When charge-compensated La/Al co-doped polar orthorhombic ZrO2 (Pca2_1) with La on 3.12% and Al on 3.12% of cation sites and vacancies on 1.56% of O sites (stress-free, one quasi-random Zr30LaAlO63 cell, single domain, axis 1 the long one and 3 along the polarization as counted from fluorite) is calculated with PBEsol (remark: not checked against measurements), the piezoelectric coefficient d33 is -3.3 pm/V, the piezoelectric coefficient d31 is -1.5 pm/V, the piezoelectric coefficient d32 is -4.1 pm/V, the piezoelectric coefficient d15 is -2.5 pm/V, the piezoelectric coefficient d24 is 8.0 pm/V and the effective piezoelectric coefficient d33,f of a clamped film along c is -5.14 pm/V. When polar o-HfO2 with 3.12% of the cations replaced by Pb and 1.56% of the O sites left vacant as compensation (stress-free, one quasi-random Hf31PbO63 cell, single domain, axis 1 the long one and 3 along the polarization as counted from fluorite) is calculated with HSE06 (remark: not checked against measurements), the piezoelectric coefficient d33 is -1.4 pm/V, the piezoelectric coefficient d31 is -4.1 pm/V, the piezoelectric coefficient d32 is -2.0 pm/V, the piezoelectric coefficient d15 is -3.7 pm/V, the piezoelectric coefficient d24 is 5.4 pm/V and the effective piezoelectric coefficient d33,f of a clamped film along c is -3.11 pm/V.